DFT results

Calculations on Ti(C6H6)2 adsorbed on Si/Ti-terminated Ti5Si3(0001) with rev-vdW-DF2 yield a nearest surface Si distance from adsorbate Ti of 2.78 Å, a nearest surface Ti distance from adsorbate H of 2.00 Å, a nearest surface Ti distance from adsorbate C of 2.18 Å, a longest Ti-C bond length in the adsorbate of 2.46 Å, a r_max(C–C), adsorbate-internal bonds of 1.52 Å and a C–H bond length in the adsorbate of 1.15 Å.